First-principles data

1. PtSnS<sub>4</sub> in Imma, no. 74: MGGAC orientationally averaged effective hole mass (harmonic average) 0.734 m₀
2. Mg<sub>3</sub>HgS<sub>2</sub>Te<sub>2</sub> in R3m, no. 160: PBEsol (remark: doubtful: the gap is so narrow that the bands may be inverted) orientationally averaged effective hole mass (harmonic average) 0.146 m₀
3. Rb2CaMgAs2 in P-4m2: PBEsol (remark: doubtful) orientationally averaged effective hole mass (harmonic average) 1.737 m₀
4. Be<sub>4</sub>SO<sub>3</sub> in P-43m, no. 215: r2SCAN+D4 (remark: doubtful) orientationally averaged effective hole mass (harmonic average) 0.689 m₀